| crystal | method | remark | log10 k_HPL at 100 °C (k in cm³/molecule/s) | log10 k_HPL at 200 °C (k in cm³/molecule/s) | log10 k_HPL at 300 °C (k in cm³/molecule/s) | log10 k_HPL at 400 °C (k in cm³/molecule/s) |
|---|---|---|---|---|---|---|
| reaction of SiF4 with Si2Cl6 to form SiCl3SiF3 and SiCl3F in the gas phase | transition-state theory with Eckart tunneling on r²SCAN-D4//ωB97X-D3(BJ) | not checked against measurements | -55.6 | -46.9 | -41.2 | -37.1 |
| protonolysis reaction Sn(NH2)Cl3(g) + NH3(g) → Sn(NH2)2Cl2(g) + HCl(g) | transition-state theory with Eckart tunneling on PW6B95-D3(BJ)//ωB97X-D3(BJ) | the same calculation in ωB97M-V missed its lab check on rates | -20.8 | -19.3 | -18.3 | -17.6 |